Computed values

## Rh₇Co₂ (space group P3̄1m, no. 162), neutral V_Co, supercell of 27 atoms, under rhodium-rich conditions
HSE06 results
remark: not the ground state; doubtful: it includes the strain energy of another functional's geometry
defect formation enthalpy ΔH_f: 1.98 eV

## LuAuAl (space group P31m, no. 157), neutral V_Lu, 27-atom supercell
r2SCAN results
average outward breathing displacement of the defect's nearest neighbours: -0.020 Å
largest displacement of a host atom: 0.095 Å

## SnHg3S4 (space group I-42m)
r2SCAN results
lattice parameter a: 6.070 Å
cell parameter along the c axis: 12.07 Å

## Ga₂Sn₂Bi (space group I4/mmm, no. 139), (101) surface, t_film = 7.5 Å
MACE-MPA-0 (machine-learned potential) results
specific surface energy: 0.34 J/m2

## TiTaAl₄ (space group Cmcm, no. 63), (010) surface, t_film = 18.2 Å
PBEsol results
density of states within about 0.2 eV of the Fermi energy: 0.482 states/eV per atom

## MgRuCoSi (space group F4̄3m, no. 216), (110) surface, t_film = 12.3 Å
BEEF-vdW results
workfunction: 4.44 eV

## Al2Se5 (space group C2/m)
TASK results
computed bandgap: 2.02 eV

## ordered Ba₀.₅Ca₀.₅ (space group P4/nmm, no. 129), (100) surface, t_film = 14.0 Å
HSE12s results
density of states within about 0.2 eV of the Fermi energy: 1.044 states/eV per atom

## CaY₂ZrAs₄ (space group P2/m, no. 10), neutral Ca_Zr, pure-element reservoirs, 32-atom supercell
HSE06 results
remark: doubtful: it includes the strain energy of another functional's geometry
defect formation enthalpy ΔH_f: 1.22 eV

## Au2InAl3 (space group P-4m2), Ge substituting for In, 1 in 4
HSE06 results
substitution energy: 0.46 eV

## CuAu-ordered CuInS2 (space group P-4m2), Te substituting for In, 1 in 8
PBEsol results
total spin moment m_s of the cell: 1 μ_B
largest local magnetic moment (spin contribution): 0.212 μ_B

## Mo6Ni7 (space group R-3m), (10-11) surface, 4.0 Å film
HSE06 results
remark: doubtful: it includes the strain energy of another functional's geometry
specific surface energy: 2.66 J/m2

## ordered In₀.₅Ga₀.₅Se (space group C2/m, no. 12)
MACE-MPA-0+D3(BJ) (machine-learned potential) results
K_0: 33 GPa

## pyrite-type CdO₂, N_O, sublattice concentration 1/16
r2SCAN results
substitution energy: 2.72 eV

## B2 RuAl
PBEsol results
remark: doubtful
R(589 nm): 29.44 %
real refractive index (589 nm): 1.525
optical extinction coefficient at a wavelength of 589 nm: 1.507

## TbRu2P2 (space group I4/mmm), (100) surface, 6.0 Å film
HISS results
workfunction: 4.15 eV